Relaxed structures from a DFT study of N on O's site near the interface of Al2O3 on GaN(0001)

They can include metastable forms and reference structures, such as a clean host or a free molecule. Learned potentials proposed many of the starting structures, and made any amorphous part.

A periodic cell (Al104Ga150H8N151O157, charge +1), relaxed in HSE06:
570
Lattice="11.037 11.47 0 -11.92 11.47 0 -0.3313 -0.3754 23.6772" pbc="T T T"
N -4.051 16.978 0.05
N 0.355 21.567 0.036
N 2.544 4.016 0.069
N -0.511 4.79 0.079
N -3.612 5.501 0.051
N -4.502 8.562 0.149
N 0.808 10.104 0.06
N -3.162 13.937 0.132
N 8.301 13.93 0.127
N 2.09 15.496 0.089
N -0.958 16.27 0.142
N 0.343 1.693 0.192
N 4.749 6.275 0.165
N 6.952 8.562 0.156
N -7.565 9.375 0.185
N 3.889 9.367 0.169
N -5.369 11.649 0.231
N 6.096 11.649 0.244
N -0.095 13.172 0.205
N 4.311 17.752 0.19
N 1.687 7.071 0.252
N -1.421 7.84 0.295
N -2.31 10.898 0.284
N 9.154 10.898 0.29
N 1.245 18.548 0.267
N -1.88 19.318 0.306
Ga -8.928 10.637 0.736
Ga -6.752 12.959 0.67
Ga 4.724 12.965 0.687
Ga -9.755 13.674 0.692
Ga 1.724 13.685 0.713
Ga -4.553 15.218 0.685
Ga 6.919 15.212 0.69
Ga -0.994 3.022 0.758
Ga 1.227 5.245 0.782
Ga -1.881 6.001 0.787
Ga -4.914 6.761 0.78
Ga 3.481 7.577 0.821
Ga 0.352 8.364 0.841
Ga -5.801 9.834 0.823
Ga 5.656 9.834 0.822
Ga 2.555 10.641 0.758
Ga -0.504 11.354 0.811
Ga -1.431 14.494 0.787
Ga -7.6 15.947 0.752
Ga 3.875 15.954 0.765
Ga 0.79 16.731 0.817
Ga -2.338 17.487 0.815
Ga -5.364 18.226 0.775
Ga 3.041 19.06 0.829
Ga -0.1 19.84 0.841
Ga -0.952 22.815 0.8
Ga -2.783 9.09 0.884
Ga 8.677 9.095 0.893
Ga -3.61 12.207 0.854
Ga 7.86 12.206 0.865
N 2.116 2.207 2.666
N -0.972 2.978 2.715
N 4.313 4.496 2.713
N 1.231 5.266 2.731
N -1.857 6.016 2.742
N -4.941 6.791 2.736
N 6.533 6.792 2.734
N -8.936 10.627 2.703
N 2.549 10.63 2.717
N -0.517 11.384 2.747
N -6.73 12.917 2.659
N 4.749 12.919 2.674
N 1.678 13.683 2.681
N -1.409 14.453 2.732
N -4.518 15.207 2.68
N 6.96 15.203 2.685
N 3.871 15.968 2.724
N -0.965 22.848 2.744
N 3.442 7.568 2.757
N 0.36 8.335 2.772
N -2.748 9.095 2.805
N 8.72 9.097 2.814
N -5.824 9.858 2.759
N 5.647 9.858 2.761
N -3.625 12.167 2.778
N 7.85 12.165 2.79
N 0.791 16.744 2.756
N -2.304 17.494 2.764
N 2.999 19.041 2.764
N -0.088 19.808 2.777
Ga -8.485 12.41 3.334
Ga 2.996 12.416 3.348
Ga -6.275 14.689 3.328
Ga 5.204 14.692 3.34
Ga 0.356 1.702 3.355
Ga 2.551 3.979 3.35
Ga -0.53 4.751 3.381
Ga -3.628 5.503 3.36
Ga 4.768 6.277 3.361
Ga 1.677 7.043 3.389
Ga -1.416 7.802 3.384
Ga -4.516 8.573 3.402
Ga 6.956 8.572 3.409
Ga -7.606 9.365 3.37
Ga 3.873 9.36 3.378
Ga 0.801 10.117 3.401
Ga -2.293 10.887 3.395
Ga 9.182 10.885 3.407
Ga -5.407 11.658 3.36
Ga 6.069 11.657 3.373
Ga -0.08 13.177 3.364
Ga -3.186 13.96 3.368
Ga 8.294 13.959 3.374
Ga 2.113 15.457 3.37
Ga -0.973 16.23 3.396
Ga -4.076 16.977 3.367
Ga 4.327 17.751 3.363
Ga 1.234 18.525 3.403
Ga -1.862 19.283 3.401
Ga 0.358 21.589 3.404
N 0.347 1.689 5.318
N 2.542 3.979 5.311
N -0.531 4.745 5.337
N -3.622 5.513 5.314
N 4.765 6.287 5.317
N 1.669 7.038 5.339
N -1.413 7.799 5.335
N -4.507 8.583 5.343
N -7.61 9.355 5.321
N 3.872 9.356 5.33
N 0.788 10.105 5.342
N -2.288 10.878 5.34
N -5.397 11.647 5.308
N 6.081 11.646 5.324
N -8.495 12.401 5.294
N 2.988 12.41 5.306
N -0.088 13.166 5.318
N -3.173 13.941 5.321
N 8.305 13.937 5.334
N -6.272 14.69 5.289
N 5.206 14.693 5.301
N 2.104 15.458 5.327
N -0.973 16.223 5.349
N -4.068 16.989 5.32
N 4.322 17.759 5.317
N 0.344 21.575 5.349
N 6.968 8.583 5.354
N 9.186 10.872 5.357
N 1.225 18.517 5.351
N -1.859 19.282 5.354
Ga 4.317 4.492 5.916
Ga -4.941 6.791 5.948
Ga 3.436 7.564 5.948
Ga -5.841 9.864 5.949
Ga -3.626 12.15 5.945
Ga -6.732 12.91 5.933
Ga 4.751 12.915 5.949
Ga -4.508 15.205 5.943
Ga 3.88 15.97 5.931
Ga -0.087 -0.089 5.995
Ga 2.106 2.195 5.963
Ga -0.964 2.962 5.983
Ga 1.228 5.255 5.978
Ga -1.861 6.017 5.968
Ga 6.535 6.794 5.961
Ga -8.042 7.567 5.954
Ga 0.346 8.319 5.974
Ga -2.729 9.088 5.963
Ga 8.739 9.087 5.995
Ga 5.643 9.864 5.965
Ga -8.932 10.625 5.971
Ga 2.546 10.631 5.966
Ga -0.525 11.388 5.983
Ga 7.852 12.147 5.965
Ga 1.667 13.675 5.972
Ga -1.406 14.435 5.976
Ga 6.969 15.206 5.952
Ga 0.787 16.734 5.992
Ga -2.305 17.496 5.972
Ga -0.096 19.792 5.996
N 2.097 2.187 7.926
N -4.066 3.732 7.904
N 4.313 4.494 7.862
N -1.863 6.006 7.924
N -4.931 6.802 7.893
N 6.544 6.806 7.916
N -8.047 7.568 7.906
N 3.432 7.571 7.901
N 0.344 8.31 7.927
N -2.712 9.084 7.912
N -5.845 9.867 7.894
N 5.643 9.868 7.917
N -8.947 10.618 7.921
N 2.53 10.633 7.912
N -0.514 11.378 7.936
N -3.62 12.137 7.893
N 7.857 12.129 7.919
N -6.744 12.903 7.878
N 4.742 12.91 7.898
N 1.657 13.674 7.931
N -1.396 14.423 7.936
N -4.499 15.201 7.891
N 3.878 15.975 7.879
N -2.309 17.489 7.924
N -0.954 2.951 7.952
N 1.221 5.253 7.951
N 8.745 9.077 7.958
N -11.999 11.361 7.954
N 0.779 16.732 7.965
N -0.099 19.779 7.954
Ga -2.743 2.445 8.529
Ga 2.567 3.965 8.527
Ga -6.702 6.296 8.49
Ga 4.767 6.28 8.471
Ga 1.673 7.052 8.547
Ga -4.497 8.606 8.502
Ga -7.612 9.359 8.538
Ga 3.864 9.375 8.518
Ga -5.396 11.657 8.521
Ga -3.176 13.914 8.528
Ga -6.276 14.682 8.475
Ga 5.195 14.693 8.506
Ga 2.131 15.45 8.539
Ga 0.353 1.654 8.619
Ga -0.557 4.747 8.596
Ga -3.632 5.517 8.559
Ga -1.415 7.782 8.572
Ga 6.962 8.602 8.565
Ga -10.686 10.078 8.62
Ga 0.785 10.083 8.591
Ga -2.283 10.876 8.553
Ga 9.192 10.866 8.592
Ga 6.078 11.659 8.555
Ga -8.496 12.389 8.569
Ga 2.982 12.406 8.566
Ga -0.089 13.141 8.618
Ga -1.01 16.216 8.577
Ga -4.068 16.98 8.554
Ga 1.24 18.527 8.579
Ga -1.857 19.254 8.602
N -6.684 6.313 10.418
N 4.772 6.282 10.403
N -4.484 8.651 10.432
N -6.272 14.683 10.397
N 5.184 14.7 10.445
N -2.746 2.443 10.464
N 2.595 3.956 10.492
N -3.663 5.513 10.525
N 1.697 7.042 10.526
N -1.415 7.743 10.527
N 6.941 8.633 10.547
N -7.621 9.373 10.483
N 3.839 9.406 10.452
N -2.259 10.881 10.494
N 9.208 10.856 10.545
N -5.406 11.693 10.458
N 6.057 11.695 10.503
N -8.519 12.382 10.527
N 2.959 12.414 10.52
N -3.166 13.913 10.464
N 2.16 15.451 10.502
N -4.092 16.975 10.521
N 0.347 1.61 10.618
N -0.565 4.744 10.597
N -10.672 10.014 10.589
N 0.786 10.024 10.556
N -0.091 13.11 10.619
N -1.037 16.213 10.552
N 1.266 18.504 10.568
N -1.86 19.221 10.562
Ga 1.274 5.241 11.034
Ga 6.511 6.812 11.049
Ga 3.486 7.604 10.991
Ga -5.832 9.913 11.038
Ga -7.54 15.965 11.014
Ga 0.786 16.693 10.999
Ga -1.007 2.906 11.098
Ga -4.091 3.701 11.054
Ga -4.953 6.867 11.078
Ga -7.973 7.585 11.09
Ga -2.705 9.11 11.066
Ga 8.753 9.087 11.133
Ga 5.582 9.936 11.123
Ga -6.743 12.941 11.111
Ga 4.716 12.958 11.136
Ga -1.442 14.399 11.134
Ga -4.524 15.156 11.05
Ga 3.938 16.022 11.056
Ga 2.122 2.193 11.185
Ga 0.332 8.243 11.213
Ga -8.936 10.607 11.222
Ga 2.513 10.635 11.173
Ga -3.63 12.13 11.154
Ga 7.843 12.132 11.174
Ga 1.678 13.692 11.196
Ga -1.948 6.014 11.276
Ga -11.995 11.249 11.307
Ga -0.524 11.279 11.266
Ga -2.375 17.479 11.284
Ga -0.101 19.704 11.258
H -3.582 12.073 12.694
H 7.884 12.099 12.715
O -4.865 7.409 12.839
O 3.998 7.607 12.752
O -7.017 16.109 12.839
O 0.647 16.53 12.831
O 1.333 5.141 12.892
O -7.529 7.502 12.886
O -2.406 9.005 12.898
O -6.111 10.027 12.853
O 5.169 10.178 12.929
O -7.006 13.206 12.914
O -4.577 14.771 12.866
O 6.85 14.768 12.874
O 4.344 16.178 12.911
O 1.83 2.486 13.035
O -1.091 2.944 13.017
O 6.488 6.959 12.953
O 2.462 10.972 13.026
O 4.415 13.201 12.993
O 1.42 13.978 13.044
O -2.994 20.35 12.969
O -2.47 6.141 13.13
O 0.212 7.9 13.127
O -8.924 10.846 13.118
O -0.301 10.766 13.08
O -1.507 14.488 13.08
O -0.73 22.133 13.11
O -2.858 17.573 13.152
O -0.235 19.32 13.161
Al 4.921 6.227 13.549
Al 0.492 3.636 13.65
Al -3.294 7.696 13.656
Al -6.303 14.632 13.736
Al -3.881 19.014 13.714
Al -6.14 8.424 13.801
Al 5.164 14.703 13.76
Al 0.07 15.098 13.778
Al -2.74 2.89 13.855
Al 0.655 6.401 13.936
Al 4.828 8.737 13.943
Al -7.259 10.983 13.889
Al 4.033 11.379 13.906
Al -3.173 14.379 13.891
Al 3.677 17.529 13.902
Al 0.447 17.88 13.938
Al -0.931 9.249 14.041
Al -1.412 20.627 14.089
Al 1.088 11.182 14.24
Al -10.364 11.082 14.333
O -0.43 5.05 14.492
Al -9.166 13.888 14.57
Al 2.359 13.94 14.563
O 2.058 17.669 14.719
O -3.247 12.812 14.761
O 8.212 12.816 14.763
Al -2.092 5.71 14.935
O -4.469 8.637 14.861
O 6.753 8.567 14.858
O -7.159 9.478 14.948
O -0.673 16.752 14.859
Al -2.499 17.21 14.926
O -1.827 7.663 15.034
O 3.931 9.749 15.044
O -7.789 14.931 14.961
O 3.682 15.07 14.996
O -6.319 6.837 15.077
N 4.216 7.025 15.075
O -6.388 11.98 15.056
O 5.16 11.991 15.114
O 2.706 12.286 15.142
O -2.286 19.121 15.111
O 0.42 0.786 15.171
O -2.587 4.018 15.152
O 0.709 9.69 15.193
O -1.991 10.301 15.235
O 9.374 10.253 15.192
O 0.025 12.301 15.205
O -5.236 14.466 15.234
O -2.905 15.499 15.183
O 0.231 21.043 15.248
O 1.239 3.269 15.329
O -8.923 12.264 15.267
O 6.171 14.478 15.274
Al -1.737 12.032 15.373
Al 9.7 11.974 15.361
O 0.909 14.668 15.354
O 5.341 6.126 15.454
O 1.323 6.231 15.599
Al -4.877 12.655 15.615
Al 6.626 12.701 15.659
O -4.239 17.469 15.686
O -3.814 5.999 15.867
Al -3.463 9.662 15.94
Al 7.867 9.653 15.875
Al 0.217 4.856 16.224
Al 6.557 7.304 16.23
Al -4.918 7.367 16.156
Al -4.012 4.247 16.312
Al 2.869 6.632 16.274
Al -4.406 15.714 16.288
Al 2.098 18.027 16.449
Al -7.426 12.37 16.516
Al -7.339 9.235 16.64
O -4.202 11.104 16.558
O 7.256 11.104 16.586
Al 4.13 12.359 16.561
Al -7.488 15.484 16.649
Al 0.622 1.95 16.657
O -1.221 5.847 16.697
Al 3.983 9.243 16.702
Al 0.2 13.548 16.664
Al 3.929 15.454 16.726
Al -0.494 16.673 16.665
O -1.157 1.508 16.804
O -8.78 8.259 16.806
Al 0.979 9.241 16.85
O -1.565 13.039 16.818
O 0.38 18.189 16.771
O 2.485 8.244 16.93
Al 0.527 20.391 16.873
Al -1.832 7.503 16.979
O -2.094 17.354 17.006
Al -2.332 19.122 17.014
O -3.427 8.319 17.086
O 7.928 8.305 17.056
O -5.74 12.932 17.227
O 3.254 5.259 17.328
O 5.263 8.09 17.33
O 5.764 12.958 17.288
O -8.065 13.91 17.309
O 3.399 13.866 17.302
O -6.096 8.113 17.354
O -0.646 8.792 17.404
O -5.92 15.961 17.409
O 5.497 15.994 17.403
O 2.788 16.707 17.388
O 0.153 3.607 17.503
O -7.462 10.801 17.477
O 3.971 10.819 17.535
O -0.311 15.162 17.528
O -1.184 20.381 17.451
O -2.872 3.901 17.75
O -3.364 15.349 17.776
Al -1.902 2.474 18.032
Al -2.39 13.951 18.041
Al -4.766 11.83 18.078
Al 6.734 11.835 18.121
O -10.42 12.812 18.082
O 1.091 12.944 18.133
O -9.934 9.797 18.451
O 1.509 9.94 18.462
O -3.407 12.654 18.75
Al -2.828 16.868 18.727
Al -2.409 5.266 18.831
O 8.08 12.686 18.767
O -1.83 6.996 18.859
Al -1.123 9.437 19.01
Al -8.495 13.832 19.021
Al 2.871 13.837 18.993
O -2.247 18.725 19.046
Al -6.393 7.705 19.059
Al 5.036 7.708 19.069
Al -1.651 20.785 19.133
O -0.612 11.126 19.24
Al -10.371 11.417 19.168
Al 1.119 11.533 19.222
Al -5.995 16.12 19.215
Al 5.437 16.117 19.232
O 2.205 3.682 19.337
Al 2.918 5.351 19.299
O 1.594 6.635 19.297
O -5.527 10.778 19.26
O 5.908 10.812 19.29
O -1.064 22.489 19.329
Al 0.379 3.448 19.358
O -6.83 6.035 19.404
O 4.642 6.022 19.376
O -7.716 8.831 19.439
O 3.697 8.835 19.411
O -2.734 10.115 19.354
O 8.674 10.143 19.361
Al -7.354 10.666 19.37
Al 4.088 10.687 19.409
Al -0.112 14.998 19.392
O 1.719 15.19 19.389
Al 2.488 16.833 19.388
O 1.212 18.135 19.434
O -0.87 2.195 19.465
O -1.355 13.73 19.484
O -1.2 16.474 19.485
O -0.779 4.869 19.576
Al 1.875 8.459 19.577
O -8.498 12.088 19.591
O 2.938 12.116 19.635
Al -2.042 12.03 19.698
Al 9.443 11.986 19.692
O -7.03 14.74 19.712
O 4.366 14.756 19.702
O -4.359 16.692 19.728
Al 1.509 19.934 19.659
O -3.954 5.137 19.764
Al -0.252 6.639 19.777
Al -4.309 9.664 19.85
O -4.958 8.087 19.937
O 6.472 8.115 19.928
Al 7.115 9.696 19.887
Al -0.652 18.176 19.865
O 0.035 8.473 19.974
O -0.329 19.989 20.111
O -10.309 11.179 21.116
O 1.114 11.22 21.148
O 0.583 3.588 21.3
O 3.029 5.185 21.268
O -7.481 10.636 21.325
O 3.936 10.625 21.33
O 0.101 15.122 21.321
O 2.6 16.655 21.316
O 1.977 8.652 21.411
O -2.568 12.118 21.421
O 8.88 12.113 21.416
O -5.155 13.572 21.375
O 6.283 13.57 21.371
O -0.686 6.345 21.536
O -9.426 8.651 21.475
O -8.483 13.772 21.538
O -6.11 16.274 21.539
O -2.515 3.846 21.596
O -4.18 9.743 21.619
O 7.24 9.76 21.648
O 2.961 13.782 21.58
Al -6.644 14.425 21.585
Al 4.797 14.429 21.593
O -2.944 15.345 21.605
O 5.348 16.259 21.562
O -1.144 17.812 21.593
Al -3.881 5.119 21.698
O -3.434 6.916 21.728
O -6.63 7.656 21.749
O 4.803 7.656 21.724
Al -8.743 11.937 21.664
Al 2.707 11.956 21.702
Al -4.31 16.619 21.671
O -3.912 18.413 21.738
Al -0.847 4.511 21.835
O -1.399 9.28 21.768
Al 0.473 9.631 21.81
O -1.9 20.748 21.75
Al 0.044 21.07 21.765
Al 2.267 3.662 21.852
Al -4.825 8.068 21.889
Al 6.613 8.079 21.902
Al -3.55 13.625 21.933
Al 7.898 13.608 21.921
Al 1.8 15.149 21.874
Al -1.305 16.011 21.939
Al 4.466 5.908 21.981
Al -7.801 9.016 22.006
Al 3.611 8.997 21.988
Al 4.036 17.39 22.013
Al -2.681 10.486 22.145
Al 8.762 10.49 22.149
Al -1.83 7.537 22.153
Al -2.306 19.02 22.161
H -0.009 1.298 22.85
H 1.346 6.724 22.911
H -5.665 11.246 22.89
H 5.806 11.25 22.902
H -0.45 12.78 22.864
H 0.912 18.2 22.927
N -8.819 11.993 23.643
N 2.653 11.996 23.666
N -6.645 14.346 23.658
N 4.821 14.347 23.673
